First-principles data

With r2SCAN, we obtain for Ca2Ni6GeC (R-3m) an unscreened Drude plasma frequency ħω_p of 2.72 eV, a smallest principal value of unscreened ħω_p of 2.66 eV, a lowest volume plasmon energy E_p of 12.99 eV, a Q_LSP (−ε′/ε″) at 633 nm of 0.42, a solar absorptance of an opaque sample of 40 % and a T_vis of a 10 nm film of 38 %.
With r2SCAN, we obtain for Sc4PSe2S (P2/m) a rigidity modulus of 59.7 GPa, an elastic modulus (E) of 148 GPa, a Poisson's ratio (μ) of 0.24, a density ρ of 4.31 g/cm³, a K of 94.0 GPa and an elastic anisotropy index Aᵁ of 0.60.
With r2SCAN, we obtain for Y2FeGa6 (Fm-3m) a ΔH_f of -0.53 eV atom⁻¹.
With r2SCAN, we obtain for PrFe4Sb12 (Im-3) a largest local spin moment inside an atomic sphere, neglecting 4f moments of 1.23 Bohr magnetons and a total energy of the lowest non-AM ordering minus that of the lowest AM ordering of -17 meV per magnetic atom.
Calculations on La2Cu2Ag3 (C2/m) with r2SCAN yield a ρ × λ (worst axis) of 24.5 ×10⁻¹⁶ Ω m².
With r2SCAN, we obtain for MgAg2Ga (P4/mmm) an intensity reflection coefficient at 450 nm of 61 %, an intensity reflection coefficient at 550 nm of 78 %, an intensity reflection coefficient at 633 nm of 84 % and an intensity reflection coefficient at 650 nm of 84 %.
With r2SCAN, we obtain for Ta2Nb6Mo (P-1) an absorption cross section per unit volume of a small sphere in water from 400 to 700 nm of 13 μm²/μm³ and an absorption cross section per unit volume of a small sphere in water from 700 to 1350 nm of 4.6 μm²/μm³.
With r2SCAN + spin-orbit coupling, we obtain for Na6CaI8 (Fm-3m) an energy separation of the spin-split valence bands of 0.00 meV, a linear spin-splitting coefficient for holes of 0.00 eV Å, a CB spin splitting of 0.00 meV and a spin-splitting strength α in the conduction band of 0.00 eV Å.
With r2SCAN+U shifted to the HSE06 gap, we obtain for rhodonite (MnSiO3) (P-1) a direct optical absorption onset E_onset at 1 μm⁻¹ of 5.31 eV, a calculated offset of the absorption onset above the band gap of 1.04 eV, a direct optical absorption onset E_onset at 10 μm⁻¹ of 6.58 eV, an optical absorption coefficient for vertical transitions at a wavelength of 589 nm of 0.00 per μm and an ideal solar cell efficiency η (thickness L = 0.5 μm, direct absorption) of 0.0 %.
Calculations on V5Sb4 (I4/m) with r2SCAN yield a Curie temperature of 1040 K, a mean-field estimate of the ordering temperature of 1710 K, a Θ_CW of -782 K and a total magnon bandwidth W_mag of 754 meV.
Calculations on MoRh6Pt2 (C2/m) with r2SCAN yield an optical dielectric constant (real part, 633 nm) of -29 and an ε_2 at 633 nm of 39.
With r2SCAN+U, we obtain for BeFeGe2O6 (C2/c) a mean Bader basin volume V_Bader of Be of 1.4 Å³, a mean Bader basin volume V_Bader of Fe of 10.4 Å³, a mean Bader basin volume V_Bader of Ge of 7.6 Å³ and a mean Bader basin volume V_Bader of O of 14.3 Å³.
Calculations on Na4Np3TiS8 (R-3m) with r2SCAN yield an average Bader charge of Na of 0.87 e, an average Bader charge of Np of 1.87 e, an average Bader charge of Ti of 1.70 e and an average Bader charge of S of -1.34 e.
Calculations on ScGaGe2 (I4/mmm) with r2SCAN yield a width of the hyperbolic region of 0.00 eV and an interband ε_2 averaged over 800–2500 nm of 54.
With r2SCAN+rVV10, we obtain for SbS2 (P21) an elastic tensor component C11 of 42.2 GPa, an elastic tensor component C12 of 8.5 GPa, an elastic tensor component C13 of 7.6 GPa, an elastic tensor component C22 of 50.4 GPa, an elastic tensor component C23 of 8.7 GPa and an elastic tensor component C33 of 36.9 GPa.
Calculations on La3YMg4 (P4/mmm) with r2SCAN yield a bare plasma frequency ω_pl of 2.57 eV, a √⟨v_F²⟩ of 3.07 ×10⁵ m/s, a ρ·λ of 25.7 ×10⁻¹⁶ Ω m², a minimum plasma frequency of 1.93 eV, a largest principal plasma frequency of 2.83 eV and a product of bulk resistivity and mean free path (ρ_0λ) along the optimal axis of 20.4 ×10⁻¹⁶ Ω m².
With r2SCAN, we obtain for Ti2Ru3As2 (R3m) an average Bader charge of Ti of 1.43 e, an average Bader charge of Ru of -0.67 e and an average Bader charge of As of -0.42 e.
With r2SCAN, we obtain for Rh4Ir3Cu (C2/m) an absorption cross section per unit volume of a small sphere in water from 400 to 700 nm of 6.6 μm²/μm³ and an absorption cross section per unit volume of a small sphere in water from 700 to 1350 nm of 1.3 μm²/μm³.
Calculations on ScHf2Te4 (C2/m) with r2SCAN+rVV10 yield an absolute value of eQV_zz/h at the hafnium nucleus of 761 MHz and a highest ν_NQR(Hf) of 161 MHz.
With r2SCAN+rVV10, we obtain for C12H20Ca2CuN6O22 (P-1) a d_NN(Ca–O) of 2.30 angstrom.
Calculations on Sc2CoPtGa4 (Amm2) with r2SCAN yield a V/N of 16.2 A^3/atom.
Calculations on Na2SrPaF8 (I-4m2) with r2SCAN shifted to the HSE06 gap yield a RI (long-wavelength limit) of 1.46, an electronic dielectric constant of 2.12, an index of refraction at 589 nm of 1.46, a birefringence in the long-wavelength limit of 0.013, a double refraction for 589 nm light of 0.015 and a ν_d of 90.
With r2SCAN+rVV10, we obtain for SrTbAuTe3 (Cmcm) an electron DOS effective mass of 1.2 m_e, an effective conduction band density of states (300 K) of 3.2e+19 cm^-3, a CB1–CB2 separation of 0.00 eV, a hole mass of 0.38 m_e, a density-of-states mass m_d* for holes of 0.50 m_e and an effective valence band density of states (300 K) of 8.8e+18 cm^-3.
Calculations on Hf2MnCo3 (P63/mmc) with r2SCAN yield a ΔH_f of -0.26 eV atom⁻¹.